Compound; Symmetry; System; Theory; Result
GaAlBAs3; Imm2; (100) surface, 7.5 Å film; DFT-LDA; ionization energy 4.89 eV
LaYRuCu; -; (110) film, about 7 Å thick; DFT (PBEsol); "lattice constant a 4.899 Å; lattice constant b 6.928 Å; mean distance to the nearest neighbour 2.853 Å; height between the outermost atoms 5.240 Å"